Calculated properties

When beta-AgLi (Pm-3m, cubic) is calculated with PBEsol (remark: without LO-TO splitting), the highest-frequency Γ mode without LO–TO splitting is 340 1/cm. We ran LDA on tetragonal FeMnNi6 (P4/mmm, tetragonal) and found that its unit-cell edge length a is 3.453 Å, its c-axis lattice parameter is 13.83 Å, its density is 9.323 g/cm3, its mean NN distance is 2.434 Å, its d_min(Fe–first shell) is 2.426 Å and its maximum distance from Fe to its first-shell neighbors is 2.443 Å.